Calculated properties

Within HSEsol, chalcopyrite AgInS2 in I-42d is found to have a static k value of 8.8.
Within r2SCANh, CsSbTeO₆ in #74 is found to have a static k value of 9.9.
Within DFT-r2SCAN, Ca3Zn8Al3 in Immm is found to have a bulk modulus K of 65 GPa.
CsCl-type CaTl in Pm-3m was studied in Eliashberg theory (on r2SCAN's linear response, with PBEsol's spin-orbit correction), where its r2SCAN λ⟨ω²⟩ with spin-orbit correction where applied equals 45 meV² and its logarithmic average phonon frequency ω_log in r2SCAN, including any spin-orbit correction equals 6.4 meV.
Within DFT-r2SCAN, the (110) ordered Mg₀.₇₅Zn₀.₂₅O surface in #221 is found to have an E_surf of 1.61 J m⁻².
Sr₃Fe₂MoO₉ in #14 was studied in r2SCAN+U, where its site magnetic moment (max.) equals 3.85 μ_B, its Js equals 0.00 T and its FM stabilisation energy against the most favourable competing order equals -234 meV per magnetic atom.
TiGaAl₂ in #123 (spin-orbit: if heavy) was studied in DFT-r2SCAN, where its r2SCAN electron-phonon resistivity at 300 K in the lowest-resistivity direction, including any SOC correction equals 13.49 uOhm cm, its r2SCAN electrical resistivity anisotropy ratio (max/min, including any SOC correction) equals 1.06, its phonon contribution to the resistivity at 77 K from Ziman's formula with the r2SCAN functional and any spin-orbit coupling (SOC) correction equals 1.46 uOhm cm, its r2SCAN phonon-limited temperature coefficient of resistivity α at 300 K with any correction for spin-orbit coupling equals 0.390 % per K, its Drude momentum relaxation time of electrons at 300 K in r2SCAN, with any spin-orbit coupling correction included equals 9.5 fs and its bare plasma frequency from the r2SCAN functional, after any correction for spin-orbit effects equals 6.05 eV.
Within DFT-r2SCAN, ScMg₂Rh₃ in #123 is found to have a heat of formation of -0.71 eV per atom.
calcite-type ScBO₃ in #167 was studied in r2SCAN0, where its heat of formation equals -3.36 eV per atom.
the (101̄3) NaGeSbTe₃ surface in #156 was studied in r2SCAN+rVV10, where its E_surf equals 0.37 J m⁻².
Within DFT-r2SCAN, La4ZrN5 in I4 is found to have a shear modulus G of 70 GPa and an E of 177 GPa.
Ca₃Ga₄O₉ in #35 was studied in r2SCAN0, where its heat of formation equals -2.61 eV per atom.
quaternary Heusler MnCoNiSn in #216 was studied in PBEsol, quasi-harmonic to first order, where its mean linear thermal expansivity at 300 K calculated with the PBEsol functional equals 10.1 10⁻⁶/K, its PBEsol mean coefficient of linear thermal expansion (CLTE) between 300 and 1000 K equals 10.6 10⁻⁶/K, its thermodynamic Gruneisen parameter γth from PBEsol at T = 300 K equals 1.66 and its PBEsol thermal pressure coefficient at 300 K equals 5.04 MPa/K.
the (114) MgGa₂PbAs₄ surface in #121 was studied in r2SCAN+rVV10 (remark: may be polar), where its E_surf equals 0.79 J m⁻².
Within r2SCAN+U, Mg₂VSbO₆ in #146 is found to have a crystal density of 4.99 g cm⁻³ and an energy above the convex hull of competing phases of 30 meV per atom.
Tl₂Nb₃Cl₉ in #12 was studied in a photodiode's simulation (drift-diffusion, with HSE06's gap and AMSET on r2SCAN's bands), where its bandwidth (BW) as a photodiode equals 0.03 GHz, its bandwidth-efficiency product equals 0.03 GHz, its photocurrent density at saturation equals 1.5 A/cm² and its quantum efficiency under 355 nm illumination equals 100 %.